We ran r2SCAN on r2SCAN+rVV10 geometries on a surface N atom (bonded to 4 Si; 1.9 Å below the surface's top heavy atom; one of 3 alike) of adsorbate-free β-Si3N4(10-10) and found that its Bader charge of N (ground state) is -2.29 e and its Bader charge of N (with the core hole, counting its charge) is -1.75 e. We ran DFT-r2SCAN on Ge on Al's site next to interstitial N in wurtzite AlN (P63mc) (charge -2) and found that its Bader charge of N (one atom 5.0 Å from the defect's centre) is -2.41 e. We ran r2SCAN on r2SCAN+rVV10 geometries on an N atom (bonded to 2 C, and to Ru of the surface) of intact adsorbed pyridine on adsorbate-free Ru (0001) facet (surface coverage 0.99 nm⁻²) and found that its Bader charge of N (ground state) is -1.20 e, its Bader charge of N (with the core hole, counting its charge) is -1.19 e and its adsorbate's gain of Bader electrons with the core hole (which overstates the charge transfer) is 0.85. We ran r2SCAN on r2SCAN+rVV10 geometries on an N atom (in C9H24N3Zr; bonded to 2 C and Zr; N-C 1.44 to 1.45 Å, N-Zr 2.04 Å) of reacted Zr(NEtMe)4 (split into C9H24N3Zr (on O and Si) and C3H8N (on Si)) on dehydrated a-SiO2 surface carrying free OH groups (1.4 per nm²) alongside strained, exposed Si atoms (surface coverage 0.69 nm⁻²) (remark: one small patch, and a learned potential made the glass; the surface is metastable, as it has a lower form; other products may be lower) and found that its Bader charge of N (ground state) is -1.32 e, its Bader charge of N (with the core hole, counting its charge) is -1.22 e and its adsorbate's gain of Bader electrons with the core hole (which overstates the charge transfer) is 0.17. When a tin dopant on a gallium site in wurtzite gallium mononitride (P6_3mc) (charge +1, atom: N with 3 Ga at 1.97 Å and 1 Sn at 2.05 Å, 2.1 Å from the defect) is calculated with DFT-r2SCAN, the Bader charge of N (ground state) is -1.60 e and the change in the Bader charge of N (from the perfect crystal) is 0.01 e.